Within r2SCAN, ZrMoCN [No. 160] (at 3 GPa) is found to have an electronic DOS in a window of about ±0.2 eV centered on the Fermi energy of 0.361 states/eV per atom and an avg. Fermi velocity vF of 5.102 10⁵ m/s.